Calculated properties

* one added water molecule (whole or as two hydroxyls) in amorphous InGaZnO4 (cooled at 270 K/ps), at a site beside a void where it rests at charge 0 as two hydroxyls, with O bonded to Ga at 1.91 Å, In at 2.22 Å, Zn at 2.35 Å, and O bonded to Zn at 2.00 Å, Zn at 2.06 Å, In at 2.25 Å: HISS (remark: a learned potential made the glass; not checked against measurements, and a related check on crystals missed; one site in one model; includes a lasting rearrangement of the glass) reaction energy for dissociation of the molecule into two hydroxyls -1.37 eV
* gaseous W(OH), name: hydroxotungsten: B2GP-PLYP-D3(BJ)//ωB97X-D3(BJ) (remark: not checked against measurements) vertical detachment energy (VDE) of the anion 1.09 eV
* cubic GaAs [F-43m], Zn substituting for Ga at the (111) coherent twin boundary, rotational twin, -1 charge state, energy zero at its bulk site on the lower-energy side of the polar interface: r²SCAN (VASP) (remark: not checked against measurements; uncertain by about 0.005 eV from the potential step across the fault) site energy at 1.2 Å from the fault center toward the anion face (hexagonal stacking) 0.004 eV, segregation energy in a cubic-stacked layer 2.0 Å from the fault centre towards the cation face 0.013 eV, E_site (cubic stacking, 4.5 Å from the fault midplane toward the anion face) -0.001 eV, segregation energy in a cubic-stacked layer 5.3 Å from the fault centre towards the cation face 0.002 eV
* N-doped amorphous In-Ga-O (one N_O, In:Ga = 1:1), where the host O had one 1.83 Å bond to Ga and two bonds to In of 2.09 and 2.10 Å: HSE06 (relaxed in HSE06) (remark: a learned potential made the glass; not checked against measurements, and a related check on crystals missed; the RPA puts such levels lower in energy; one site in one model; includes a lasting rearrangement of the glass) (+1/-1) transition level below the conduction band 1.17 eV
* Ru adatom on Ru(0001): transition-state theory on PBEsol with r²SCAN+rVV10's prefactor (remark: the same calculation in r2SCAN+rVV10 missed its lab check on barriers; functionals disagree on its spin) single-path hopping rate in the most favorable direction at 25 °C 460 s⁻¹, single-path hopping rate in the most favorable direction at 100 °C 43000 s⁻¹, single-path hopping rate in the most favorable direction at 250 °C 7.8e+06 s⁻¹, single-path hopping rate in the most favorable direction at 400 °C 1.4e+08 s⁻¹
* non-crystalline SiO2 with 4.1 surface OH groups per square nanometer, (benzene)(1,3-cyclohexadiene)ruthenium adsorbed on a full inhibitor layer of acetic acid (bound by AcOH + OH* → C2H3O2* + H2O; 3.4 per nm²), less one molecule per cell,, 10 Pa gas pressure, 1.45 nm² cell: transition-state theory on r²SCAN+rVV10 (remark: not checked against measurements; one patch of a glass that a learned potential made; the slab has a lower form; with estimated vibrations) log10 of the equilibrium fractional coverage of the molecular (non-dissociated) precursor state at 250 °C, ignoring its reactions -7.7
* hafnium substituting for gallium at the 180-degree domain wall on (10-10) in wurtzite GaN, IDB* zigzag wall, q = +1, 99 Å² of wall per defect, wall kept planar as it moves: r²SCAN+rVV10 (remark: not checked against measurements) barrier to domain-wall motion in the defect-free reference, same wall area 3.439 eV
* dissociative (e,2e) ionization of gas-phase Rh(CO)(NH3) to NH3⁺ and neutral Rh(CO): B2GP-PLYP-D3(BJ)//ωB97X-D3(BJ) (remark: not checked against measurements) thermochemical reaction threshold ΔE(0 K) 11.49 eV
* non-crystalline Si3N4 with 4.3 surface NH2 and 4.3 surface NH per square nanometer, reaction N-H* + Ru(EtCp)(dmpd) → N-Ru(EtCp)* + Hdmpd (Ru(EtCp)(dmpd) = (2,4-dimethylpentadienyl)(ethylcyclopentadienyl)ruthenium) at a full inhibitor layer of acetylacetone (enol) (bound by Hacac + NH2* → C5H7O2* + NH3; 3.4 per nm²), less one molecule per cell,, 10 Pa gas pressure, 1.16 nm² cell: transition-state theory on r²SCAN+rVV10 (remark: not checked against measurements; a higher saddle may lie on the way; crowded by its periodic images; from a constrained structure, not a true saddle; its edge-sharing tetrahedra may be unusually reactive; one patch of a glass that a learned potential made; the constraint may raise the top; the separated products may be too high; the slab has a lower form; with estimated vibrations) log10 of the site-normalized net reaction rate in s⁻¹ at 150 °C, with competing channels neglected -25.7, log10 of the site-normalized net reaction rate in s⁻¹ at 250 °C, with competing channels neglected -21.0, log10 of the site-normalized net reaction rate in s⁻¹ at 350 °C, with competing channels neglected -17.7
* bare W(110), surface W atom (bonded to 10 W, and to Si of the adsorbate; 0.1 Å above the adsorbate-free surface's top heavy atom) beside reacted SiH2Cl2 (split into SiH2 (on W) and 2 × Cl (on W)), coverage 0.88 per nm²: r²SCAN on r²SCAN+rVV10 geometries (remark: other products may be lower) Bader atomic charge q(W) in the electronic ground state 0.09 e, final-state partial charge on W from Bader analysis, including the charge of the core hole -0.53 e
* otherwise clean Si(001)-2×1, with its top two layers of Ge, reaction Cl* + H* → HCl(g) (recombinative desorption) at the two atoms of one dimer (Ge-Cl and Ge-H), 2.36 nm² simulation cell: r²SCAN+rVV10 (remark: this method missed its lab check on barriers) energy barrier 1.65 eV, reverse barrier height with respect to the products in their adsorbed state 0.06 eV, energetic span of the reaction path, desorption included (largest rise from any state to a later one) 1.92 eV
* amorphous indium-zinc oxide (1:3 In:Zn), O atom (bonded to 3 Zn; 2.91 Å from the defect) at an O vacancy holding one H (charge -1; as H on metal; the missing O was bonded to 4 Zn; nearest metals Zn at 1.3 Å, Zn at 1.7 Å, Zn at 1.7 Å, Zn at 2.8 Å and In at 3.3 Å): r2SCAN (remark: such values missed their lab check; a learned potential made the glass; it may ionize in a larger cell; metals trap two of the electrons, and in HSE06 such forms are almost never as stable as charge +1; includes a lasting rearrangement of the glass) nuclear quadrupole coupling constant C_Q of ¹⁷O -2.75 MHz, quadrupole asymmetry parameter η 0.63
* hexagonal TaN [P-6m2], free-standing (10-10) slab, 1.78 nm thick,, [1-210] transport at 300 K, 14 atomic planes, top and bottom surfaces differ, upper one terminated by Ta: RPBE on rescaled r²SCAN geometries (remark: not checked against measurements) G_ball/W 9.76 G₀/nm, ballistic conductance per unit cross-sectional area 0.421 ×10¹⁵ S/m², ballistic conductance per unit area relative to bulk 10.2, σ/σ_bulk in the constant relaxation time approximation with τ = τ_bulk 10.3
* amorphous In-Zn oxide (In:Zn = 5:1), O atom (bonded to 3 In; 3.50 Å from the defect) at an O vacancy (charge 0; the missing O was bonded to 4 In; nearest metals In at 1.8 Å, In at 2.0 Å, In at 2.8 Å, In at 2.8 Å and In at 3.7 Å): LAK on r²SCAN geometries (remark: such values missed their lab check; a learned potential made the glass; the structure isn't a minimum in HSE06; it may ionize in a larger cell; includes a lasting rearrangement of the glass) nuclear quadrupole coupling constant C_Q of ¹⁷O 3.37 MHz
* Tl-doped SiGe (F-43m, 7.3×10²⁰ cm⁻³, 3.12% of Si sites substituted), non-SOC calculation, ordered alloy host at its undoped r2SCAN lattice constants, periodic neutral impurity array: HSE06 on r²SCAN geometries (remark: not checked against measurements) Fermi energy measured down from the top of the valence band in the dopant-free host with as many holes and a uniform neutralizing background 0.295 eV
* diamond cubic Si [Fd-3m], point defect Ti_Si, charge state 0, 1×10²⁰ defects per cm³: HSE06 (partly with r²SCAN force constants) + T-matrix and Boltzmann transport (remark: the same calculation in r2SCAN missed its lab check; from a small supercell, whose images affect the defect strongly) suppression of the phonon thermal conductivity at room temperature 55 %, additional thermal resistivity at room temperature 7.1 m K/kW